Simulation summary

According to r2SCAN+rVV10, Ga-doped tetragonal (P42/nmc) ZrO2 with Ga on 6.25% of cation sites and compensating vacancies on 1.56% of O sites (lattice-matched to the polar phase's (111) plane under +2% biaxial strain, own minimum-energy orientation, cation disorder from a single Zr30Ga2O63 SQS) (remark: the tetragonal cell is distorted, and is tetragonal only on average) has a ρ of 5.912 g/cm^3 and an effective frequency of the polar phonons of 170 cm^-1.
According to a collision-limit estimate on r2SCAN-D4//PBE0-D3(BJ), the gas-phase reaction Ru(EtCp)(dmpd) → Ru(EtCp) + dmpd (dmpd: 2,4-dimethylpentadienyl) (remark: not checked against measurements) has a log10 of an upper bound on the high-pressure rate constant in s⁻¹ at 200 °C of -33.1, a log10 of an upper bound on the high-pressure rate constant in s⁻¹ at 300 °C of -23.6 and a log10 of an upper bound on the high-pressure rate constant in s⁻¹ at 400 °C of -16.8.
At the rev-vdW-DF2//r2SCAN+rVV10 level, SiH3Cl adsorbate on non-crystalline HfO2 with an areal density of 6.7 OH groups per nm² (adsorbed without dissociation, 0.84/nm²) (remark: not checked against measurements; one small patch, and a learned potential made the glass; at best metastable, as a reacted form is lower in r2SCAN+rVV10) shows a ΔE_ads (negative means binding) of -0.45 eV.
According to rev-vdW-DF2, an adlayer of SiH3 on the Si-terminated (111) surface of CoSi2 (supercell area of 1.12 nm²) (remark: not checked against measurements) has a mean reaction energy per adsorbate for forming the adlayer from SiH4(g) and H2(g), at 6.3 nm⁻² of -0.67 eV, a mean reaction energy per adsorbate for forming the adlayer from SiH4(g) and H2(g), at 7.2 nm⁻² of -0.58 eV and a mean reaction energy per adsorbate for forming the adlayer from SiH4(g) and H2(g), at 8.1 nm⁻² of -0.48 eV.
According to r2SCAN, the Σ85 (920)[001] symmetric tilt grain boundary in fcc Rh (remark: not checked against measurements) has an ideal fracture energy referenced to plain, relaxed crystal surfaces of 3.92 J/m2 and a Griffith work of fracture of the perfect crystal on the boundary planes of 5.57 J/m2.
According to r2SCAN+rVV10, wurtzite AlN with B on 8.33% of the cation sites ((0001) film at -2% biaxial strain, one quasi-random Al44B4N48 cell) has a mean Z*_⊥(Al), perpendicular to c of 2.53 e, a mean Z*_∥(Al), parallel to c of 2.67 e, a mean Z*_⊥(B), perpendicular to c of 2.31 e, a mean Z*_∥(B), parallel to c of 2.39 e, a mean Z*_⊥(N), perpendicular to c of -2.51 e and a mean Z*_∥(N), parallel to c of -2.65 e.
According to transition-state theory on r2SCAN+rVV10, tetrakis(dimethylamido)titanium adsorbed on bare Mo(110) slab (surface cell area 1.12 nm², p = 10 Pa) has a common logarithm of the fraction of sites occupied by the intact molecule at equilibrium at 250 °C, disregarding reactions of 0.0.
At the binary-encounter-Bethe (BEB) theory on Hartree-Fock orbitals with an ωB97M-V threshold level, gaseous HSCH2CH2SH (name: 1,2-ethanedithiol) (remark: not checked against measurements) shows a Maxwellian electron-impact ionization rate coefficient at T_e = 2 eV of 4.5e-16 m³/s, a Maxwellian electron-impact ionization rate coefficient at T_e = 3 eV of 3.3e-15 m³/s, a Maxwellian electron-impact ionization rate coefficient at T_e = 5 eV of 2e-14 m³/s and a Maxwellian electron-impact ionization rate coefficient at T_e = 10 eV of 9.7e-14 m³/s.
At the RPBE//rev-vdW-DF2 level, the reaction WBr* + H* → W* + HBr* on W(110) (remark: this method puts whole depositions too far uphill) shows a Δ_rE for separately adsorbed species of 2.48 eV.
At the a collision-limit estimate on CCSD(T)//PBE0-D3(BJ) level, the gas-phase reaction NbO(OEt)3 → NbO(OEt)2 + OEt (remark: not checked against measurements) shows a log10 of an upper bound on the high-pressure rate constant in s⁻¹ at 200 °C of -30.2, a log10 of an upper bound on the high-pressure rate constant in s⁻¹ at 300 °C of -21.4 and a log10 of an upper bound on the high-pressure rate constant in s⁻¹ at 400 °C of -15.3.
According to rev-vdW-DF2//r2SCAN+rVV10, the reaction Cl* + H* → HCl(g) (recombinative desorption) at an atom of a step's edge and the lower terrace's nearest (Si-Cl and C-H) on otherwise H-covered 4H-SiC(000-1) with bilayer steps (2.62 nm² cell) (remark: not checked against measurements) has a ΔE to the non-interacting products (reaction energy) of 4.46 eV, a reaction energy to the adsorbed products, before desorption of 4.06 eV and an E_des (product) of 0.40 eV.
According to ωB97M-V//ωB97X-D3(BJ), the gas-phase dissociative electron attachment e⁻ + GeCl2(NEt2) → GeCl2⁻ + NEt2 (remark: not checked against measurements) has a thermodynamic energy threshold E_thr at 0 K of -0.29 eV.
At the r2SCAN level, ZrO2 + 6.25 at.% Ti (cation basis), orthorhombic Pbca, antipolar (lattice-matched to the polar phase's (111) plane under -3% biaxial strain, own minimum-energy orientation, cation disorder from a single Zr30Ti2O64 SQS) (remark: not checked against measurements) shows a ΔE relative to the polar Pca2_1 film of -21.5 meV per formula unit.
At the r2SCAN+rVV10 level, cerium-doped Hf0.5Zr0.5O2, monoclinic P21/c polymorph, 6.25% cation-site doping (fully relaxed, single Hf15Zr15Ce2O64 SQS) shows a cell angle beta of 99.0 deg and a cell volume normalised by the number of cation sites of 35.16 Å3.
According to r2SCAN+rVV10, the reaction GaMe3 → GaMe2* + Me* (dissociative adsorption) on uncovered Ru(0001) surface (1.01 nm² supercell) (remark: this method missed its lab check on barriers; no saddle was found) has a ΔE‡ (from the start of the path) of 0.00 eV.
According to DD-PBE0, chlorine substituting for oxygen in amorphous indium gallium zinc oxide (In:Ga:Zn = 5:1:6) (oxygen site, original nearest neighbors: Ga 1.87 Å, Zn 2.02 Å, Zn 2.10 Å, Zn 2.14 Å) (remark: a learned potential made the glass; not checked against measurements; one site in one model; may include the glass's own relaxation) has an E_c − ε(+1/−1) of -0.54 eV.
According to detailed balance with unit sticking on rev-vdW-DF2, MoF3(ads) on Si-terminated MoSi2(112), tetragonal phase (remark: this method missed its lab check on binding energies) has a log10 of the desorption rate constant in s⁻¹ at 200 °C of -18.4, a log10 of the desorption rate constant in s⁻¹ at 300 °C of -12.0 and a log10 of the desorption rate constant in s⁻¹ at 400 °C of -7.5.
At the HSE06 on r2SCAN geometries level, an O atom (bonded to 3 Zn; 2.81 Å from the defect) at an O vacancy (charge +2; the missing O was bonded to 4 Zn; nearest metals Zn at 2.1 Å, Zn at 2.5 Å, Zn at 2.6 Å, Zn at 2.7 Å and Zn at 3.7 Å) in amorphous InZnO_x (In/Zn = 1/5) (remark: such values missed their lab check; a learned potential made the glass; includes a lasting rearrangement of the glass) shows a ¹⁷O quadrupole coupling C_Q (eQV_zz/h) of 2.60 MHz.
At the ωB97M-V//ωB97X-D3(BJ) level, the unimolecular dissociation pathway AlH2(NCO)⁻ → NCO⁻ + AlH2 in vacuum (remark: not checked against measurements) shows a dissociation energy D_0 of 2.47 eV.
At the HSE06 level, a Ge atom (bonded to 1 O at 1.78 Å and 3 Ge at 2.44 to 2.49 Å; 0.8 Å into the Ge from the interface) in a stack of nitrided GeO2 on Ge(001) (remark: one small model of the interface) shows an IAO partial charge on Ge in the ground state of 0.50 e.
At the ωB97X-D3(BJ) level, gaseous Ir(OH)2⁺ (singlet, cation of: dihydroxoiridium) shows a center–ligand internuclear distance R(Ir–O) of 1.714 Å and a ∠O–Ir–O of 180 deg.
According to r2SCAN ΔSCF on r2SCAN+rVV10 geometries, a surface Si atom (bonded to 4 Ti and 3 Si, and to Ge of the adsorbate; 0.1 Å below the adsorbate-free surface's top heavy atom; one of 2 alike) beside intact adsorbed GeH4 on pristine C54 TiSi2(001) (surface coverage 0.64 nm⁻²) (remark: its lab check passed, but had no case like this; the thin slab distorts; the surface is metastable, as it has a lower form; partly dissociated, with a bond stretched by over 18%; at best metastable, as a reacted form is lower) has a Si 2p3/2 core-electron binding energy (CEBE) from E_F on a scale anchored to one measured line of 99.09 eV, an E_B(Si 2p3/2) − E_B(substrate Si 2p3/2) of 0.11 eV, a Si 2p3/2 CLS in the initial-state approximation, relative to the substrate peak of 0.33 eV and a final-state relaxation term in BE(Si 2p3/2) − BE(substrate Si 2p3/2) of -0.22 eV.
At the PBEsol ΔSCF on r2SCAN+rVV10 geometries level, an F atom (bonded to Si, and to In of the surface) of intact adsorbed SiF4 on bare a-InGaZnO4 surface (surface coverage 0.86 nm⁻²) (remark: its lab check passed, but had no case like this; one small patch, and a learned potential made the glass) shows a F 1s core ionization energy (relative to the vacuum level of the surface with no adsorbate, calibrated using one experimental peak) of 691.28 eV.
According to PBEsol + Boltzmann transport with a constant relaxation time, YPdZn [P-62m, hexagonal] (structure optimized with r2SCAN) (remark: the same calculation in r2SCAN missed its lab check on Hall coefficients for a constant mean free path; a component's sign depends on the scattering that is assumed; so anisotropic that a polycrystal's value can lie far from the mean) has an ordinary R_H at 295 K (H ∥ a, low-field limit, negative if electron-like) of -1.80 ×10⁻¹⁰ m³/C, a normal Hall coefficient at 295 K in a weak magnetic field parallel to c (negative for n-type conduction) of -5.67 ×10⁻¹⁰ m³/C and an orientation-averaged normal Hall coefficient at 295 K (low field, negative for n-type conduction) of -3.09 ×10⁻¹⁰ m³/C.
According to HSE06 on r2SCAN+rVV10 geometries, a rutile TiO2 supercell (8 formula units) containing 2 interstitial Li plus 2 In substituting for Ti (most stable of the configurations tested, unstressed, C2 space group) (remark: not checked against measurements) has a calculated bandgap of 4.09 eV.
At the r2SCAN on HSE06 geometries level, a substitutional C atom adjacent to an interstitial N atom in diamond cubic Si (charge 0, spin 1/2, about C1 symmetry, nucleus: Si with 4 Si at 2.32 to 2.41 Å, 2.37 Å from the atom with the most spin) (remark: the isotropic part lacks core polarization) shows an A_iso(²⁹Si) of -46.0 MHz and a ²⁹Si dipolar hyperfine coupling T (A∥ = a_iso + 2T) of -2.74 MHz.
At the PBEsol on r2SCAN geometries level, substitutional Sb on the Cu site at the maximum of the generalized stacking fault energy (GSFE) curve for 1/6[11-2] slip on the (111) plane in Cu [Fm-3m, cubic] (remark: not checked against measurements) shows a segregation energy at the site closest to the fault plane (negative = bound) of -0.179 eV.
At the ωB97M-V//ωB97X-D3(BJ) level, the gas-phase dissociation Zr(NCO)(OMe)3⁻ → Zr(NCO)(OMe)2⁻ + OCH3 (remark: not checked against measurements) shows a dissociation energy D_0 of 4.27 eV.
At the harmonic transition-state theory on optB88-vdW//rev-vdW-DF2 level, scission of surface-bound CH3C into surface-bound CH3 and a carbon adatom on the Ni/Si termination of NiSi(111) (remark: the same calculation in rev-vdW-DF2 missed its lab check on barriers) shows a log10(k_1/s⁻¹), forward step, T = 200 °C of -9.6, a log10(k_1/s⁻¹), forward step, T = 300 °C of -5.6 and a log10(k_1/s⁻¹), forward step, T = 400 °C of -2.9.
At the ωB97M-V/C-PCM//B3LYP-D4 level, the aqueous cleavage of the Si-O bond of Si(CH3)3-OSiH3 (a cluster model of a low-k organosilicate) by water (helped by acetic acid) (microsolvated by 3 additional H2O, c(etchant) = 1 mol/L, direct path without an adduct) (remark: this method missed its lab check) shows a maximum Gibbs energy rise from the reactants or any minimum to a later transition state at 25 °C of 113.1 kJ mol⁻¹ and a log10(k_Eyring/s⁻¹) per bond at 25 °C with 1 mol/L etchant of -7.0.
According to HSE06 + transition-state theory with a kT/h prefactor, an O vacancy near the interface of amorphous SiO2 on amorphous InGaZnO4 (model 2) (6.4 Å into the amorphous InGaZnO4 from interface 2, total charge +1, reaction: H in the O vacancy → the vacancy + H on a nearby anion) (remark: one path at one site in one model; not checked against measurements) has a log₁₀ of the forward reaction rate (s⁻¹) including zero-point energy at 125 °C of -10.6, a log₁₀ of the forward reaction rate (s⁻¹) including zero-point energy at 400 °C of -0.8, a zero-point-corrected log10 of the reverse reaction rate in s⁻¹ at 125 °C of -3.7 and a zero-point-corrected log10 of the reverse reaction rate in s⁻¹ at 400 °C of 3.3.
At the PBE0-D3(BJ) level, the gas-phase reaction ZnCl(NHiPr) → ZnCl + NHiPr (remark: not checked against measurements) shows a bond dissociation enthalpy at 298 K of 301.4 kJ mol⁻¹ and a molar reaction entropy Δ_rS_m at 298 K and 1 bar of 167 J/(mol K).